| compound | space group | method | remark | conduction-band effective mass [m_e] |
|---|---|---|---|---|
| ZnGa2S4 | P-3m1 | r2SCAN+D3(BJ) | - | 0.25 |
| C6H18N8O6S2 | P-1 | r2SCAN+D3(BJ) | doubtful: the cell isn't fully relaxed | 2.10 |